Simulation summary

crystal, system, theory, remark, Bader charge on the reacting In atom in the transition state [e], Bader charge on the reacting F atom in the transition state [e]
clean InP(110), "etch step PF3(g) → F (on 1 In) + PF2 (on 1 P) (PF3 breaking its P-F bond), 1.47 nm² surface cell", r2SCAN+rVV10, the saddle may be that of another motion, 1.20, -0.76